* ZnRhY, slab cut parallel to the (10-10) plane, thickness t ≈ 12 Å (ordered-cell indices): HISS+SOC density of states N(E) averaged over approximately EF ± 0.2 eV 0.300 states/eV per atom
* scheelite-type MoCaO4, vanadium substituting for Mo, substituted fraction x = 1/8: HSE06 hybrid DFT (remark: doubtful: it includes the strain energy of another functional's geometry) substitution energy 1.44 eV
* Cd2SeTe in P4/nmm, Ga_Cd (next to 1 Se and 5 Te), with 6.25% gallium: MS1 density of states N(E) averaged over approximately EF ± 0.4 eV 0.200 states/eV per atom
* Bi4Rh in P4/nbm: HSE06 hybrid DFT (remark: doubtful: it includes the strain energy of another functional's geometry) enthalpy of formation -0.17 eV atom⁻¹